Calculated properties

Ti4MnPd15 (space group P4/mmm)
functional: r²SCAN
field gradient Vzz (Mn): 0.76 ×10²¹ V/m²
field gradient's asymmetry (Mn): 0.00
quadrupole coupling size (Mn): 6.05 MHz
highest NQR line (Mn): 1.81 MHz

Ca$_{3}$NpO$_{6}$ (space group R$\bar{3}$)
functional: r²SCAN+U
field gradient Vzz (Ca): -2.27 ×10²¹ V/m²
field gradient's asymmetry (Ca): 0.29
quadrupole coupling size (Ca): 2.24 MHz
highest NQR line (Ca): 0.475 MHz

ordered Rb$_{1.5}$Na$_{0.5}$CuP (space group Pm)
functional: r²SCAN+rVV10
field gradient Vzz (Na): 1.25 ×10²¹ V/m²
field gradient's asymmetry (Na): 0.23
quadrupole coupling size (Na): 3.14 MHz
highest NQR line (Na): 1.58 MHz
field gradient Vzz (Cu): -10.1 ×10²¹ V/m²
field gradient's asymmetry (Cu): 0.06

C$_{16}$H$_{13}$NO$_{4}$ (space group P$\bar{1}$)
functional: r²SCAN+rVV10
field gradient Vzz (N): -2.56 ×10²¹ V/m²
field gradient's asymmetry (N): 0.17
quadrupole coupling size (N): 1.26 MHz
highest NQR line (N): 1.00 MHz

Y3In (space group I4/mmm)
functional: r²SCAN
field gradient Vzz (In): 3.77 ×10²¹ V/m²
field gradient's asymmetry (In): 0.00
quadrupole coupling size (In): 70.3 MHz
highest NQR line (In): 11.7 MHz

Cs2PbIBrCl2 (space group I4mm)
functional: r²SCAN+rVV10
field gradient Vzz (Pb): -11.6 ×10²¹ V/m²
field gradient's asymmetry (Pb): 0.00
field gradient Vzz (I): 12.9 ×10²¹ V/m²
field gradient's asymmetry (I): 0.00
quadrupole coupling size (I): 215 MHz
highest NQR line (I): 64.5 MHz

Mg$_{2}$Pd$_{3}$Zn (space group Cmmm)
functional: r²SCAN
field gradient Vzz (Zn): -1.85 ×10²¹ V/m²
field gradient's asymmetry (Zn): 0.01
quadrupole coupling size (Zn): 5.47 MHz
highest NQR line (Zn): 1.64 MHz

Ni$_{3}$Rh$_{2}$Ti$_{4}$ (space group C2/m)
functional: r²SCAN
field gradient Vzz (Rh): -7.88 ×10²¹ V/m²
field gradient's asymmetry (Rh): 0.70